Simulation summary

Na3TlY2O6 (C2/m) by r2SCAN -> DOS effective mass md* of the conduction band 0.53 mₑ, NC (300 K) 9.8e+18 cm⁻³, splitting between the lowest and second-lowest conduction bands 3.90 eV, valence-band hole effective mass 4.3 mₑ, valence band DOS mass 4.5 mₑ, effective density of states in the valence band at 300 K 2.4e+20 cm⁻³
monoclinic TiK₂Br₄Cl₂ (C2/m) by r2SCAN+rVV10 -> DOS effective mass md* of the conduction band 4.4 mₑ, NC (300 K) 2.3e+20 cm⁻³, splitting between the lowest and second-lowest conduction bands 0.05 eV, valence-band hole effective mass 1.3 mₑ, valence band DOS mass 2.5 mₑ, effective density of states in the valence band at 300 K 1e+20 cm⁻³